Simulation summary

According to GGA-PBE, MnPr<sub>2</sub>Ge<sub>2</sub> (P4/mbm, #127) has a cell parameter a of 7.252 Å and a c of 4.541 Å.
According to PET-OMAD-S+D3(BJ) (machine-learned potential), TeSe<sub>5</sub> (C2, #5) (under an applied pressure of 3 GPa) (remark: without LO-TO splitting) has a highest-frequency Γ mode without LO–TO splitting of 219 cm-1.